First-principles data

Task: estimate the DFT (PBE) result for orthorhombic RbAlO2 in Pna21, orthorhombic (-1% equibiaxial strain in (001)) (remark: doubtful).
Answer: hole conductivity effective mass (directional harmonic mean) 1.711 mₑ

Q: What does DFT (PBE) give for Al3PAsSb in P3m1?
A: The hole conductivity effective mass (directional harmonic mean) is 0.245 mₑ.

Task: estimate the DFT (LDA) result for orthorhombic Sn2GeSiO8 in Cmmm, orthorhombic.
Answer: hole conductivity effective mass (directional harmonic mean) 1.402 mₑ

Q: What does DFT (LDA) give for a sheet of BiSbSe3 (+1.5% biaxial strain in its plane)?
A: The hole conductivity effective mass (directional harmonic mean) is 0.938 mₑ, the elastic strain energy is 3.217 meV atom⁻¹ and the avg. in-plane σ2D (tension > 0) is 1.322 N/m.

Task: estimate the DFT (LDA) result for rhombohedral In6WO12 in R-3, rhombohedral (+1.5% equibiaxial strain in (0001)).
Answer: hole conductivity effective mass (directional harmonic mean) 5.234 mₑ

Q: What does revPBE+D3(BJ) give for GaAl2N3 in P63mc (+3.6% shear strain between [1-100] and [0001])?
A: The hole conductivity effective mass (directional harmonic mean) is 0.773 mₑ.

Task: estimate the DFT (PBEsol) result for GeSi3O8 in P2/m (+3% biaxial strain in the (001) plane).
Answer: hole conductivity effective mass (directional harmonic mean) 1.323 mₑ, elastic strain energy 23.15 meV atom⁻¹ and avg. in-plane stress (+ = tension) 15.11 GPa

Task: estimate the DFT (PBEsol) result for Y3TaO7 in Cmcm (on the lattice of Sc3TaO7).
Answer: hole conductivity effective mass (directional harmonic mean) 1.959 mₑ

Q: What does DFT (PBE) give for MgZn7O8 in Pm (+1.6% biaxial strain in the (010) plane)?
A: The hole conductivity effective mass (directional harmonic mean) is 0.509 mₑ, the elastic strain energy is 3.416 meV atom⁻¹ and the avg. in-plane stress (+ = tension) is 2.951 GPa.

Q: What does DFT (PBEsol) give for cubic CdZnIn4O8 in F-43m, cubic (remark: doubtful)?
A: The hole conductivity effective mass (directional harmonic mean) is 3.711 mₑ.

Q: What does DFT (PBE) give for monoclinic Sn2LaTaO6 in C2/m, monoclinic (remark: doubtful)?
A: The hole conductivity effective mass (directional harmonic mean) is 1.041 mₑ.

Q: What does DFT (r2SCAN) give for orthorhombic GeZrO3 in Amm2, orthorhombic (lattice parameters set to GeSnO3 values)?
A: The hole conductivity effective mass (directional harmonic mean) is 0.766 mₑ.

Task: estimate the r2SCAN+rVV10 result for orthorhombic GeSe (ε_[001] = +0.75%, uniaxial).
Answer: hole conductivity effective mass (directional harmonic mean) 1.035 mₑ, elastic strain energy 0.002 meV atom⁻¹ and σ (uniaxial, tension positive) 0.140 GPa

Q: What does DFT (r2SCAN) give for tetragonal perovskite BaTiO3 (under uniaxial strain of +1.6% in the [001] direction, other dimensions fixed) (remark: doubtful)?
A: The hole conductivity effective mass (directional harmonic mean) is 1.307 mₑ.

Task: estimate the AM05 result for SrAl2SnO6 in R32 (remark: doubtful).
Answer: hole conductivity effective mass (directional harmonic mean) 2.203 mₑ

Q: What does GLLB-SC give for tetragonal ScGaAl2N4 in P-42m, tetragonal (sheared by +0.75% between the [001] and [100] axes) (remark: doubtful)?
A: The hole conductivity effective mass (directional harmonic mean) is 2.311 mₑ.

Q: What does PBE+D3 give for trigonal Cd2Zn2S3Se in P3m1, trigonal (ε_[1-100] = +2.4%, uniaxial)?
A: The hole conductivity effective mass (directional harmonic mean) is 0.374 mₑ.

Task: estimate the DFT (PBE) result for tetragonal Hf3ZrO8 in P-4m2, tetragonal (+2% equibiaxial strain in (100)).
Answer: hole conductivity effective mass (directional harmonic mean) 1.303 mₑ, elastic strain energy 6.115 meV atom⁻¹ and avg. in-plane stress (+ = tension) 4.321 GPa

Q: What does DFT (r2SCAN) give for Mg2Cd3Hg3Te8 in P222?
A: The hole conductivity effective mass (directional harmonic mean) is 0.193 mₑ.

Q: What does PBEsol+D3(BJ) give for Ge2N2O in Imm2 (+3% uniaxial strain along [010])?
A: The hole conductivity effective mass (directional harmonic mean) is 1.488 mₑ, the elastic strain energy is 4.721 meV atom⁻¹ and the σ (uniaxial, tension positive) is 3.892 GPa.

Task: estimate the DFT (r2SCAN) result for monoclinic Mg3Al2N4 in C2/c, monoclinic (ε_[100] = -1.2%, uniaxial).
Answer: hole conductivity effective mass (directional harmonic mean) 0.791 mₑ

Task: estimate the rev-vdW-DF2 result for trigonal WMo3Se6Te2 in P3m1, trigonal (ε_[1-100] = -1%, uniaxial).
Answer: hole conductivity effective mass (directional harmonic mean) 1.335 mₑ, elastic strain energy 1.146 meV atom⁻¹ and σ (uniaxial, tension positive) -1.617 GPa

Q: What does DFT (PBEsol) give for Cu2InScO4 in P2/m (remark: doubtful)?
A: The hole conductivity effective mass (directional harmonic mean) is 3.899 mₑ.

Q: What does DFT (PBE) give for tetragonal PbTi2SnO6 in P4/mmm, tetragonal?
A: The hole conductivity effective mass (directional harmonic mean) is 0.417 mₑ.